Computed values

Calculations on Ca3Cr3N5 (P-1) (at 300 K) with DFT (r2SCAN) yield a cubic-to-harmonic force ratio in percent at classical thermal displacements of 18, a percentage contribution of four-phonon processes to the scattering of heat-carrying phonons of 8 and a wave-like tunneling share of κL in percent of 18.

Calculations on SbB2O4F (P32) (at 600 K) with DFT (r2SCAN) yield a cubic-to-harmonic force ratio in percent at classical thermal displacements of 16, a percentage contribution of four-phonon processes to the scattering of heat-carrying phonons of 23 and a wave-like tunneling share of κL in percent of 42.

With DFT (r2SCAN), we obtain for Rb2W3O9(TeO3) (P31c) (at 300 K) a cubic-to-harmonic force ratio in percent at classical thermal displacements of 15, a percentage contribution of four-phonon processes to the scattering of heat-carrying phonons of 20 and a wave-like tunneling share of κL in percent of 31.

With DFT (r2SCAN), we obtain for Cu2HgGeSe2S2 (C2) (at 300 K) a cubic-to-harmonic force ratio in percent at classical thermal displacements of 23, a percentage contribution of four-phonon processes to the scattering of heat-carrying phonons of 25 and a wave-like tunneling share of κL in percent of 7.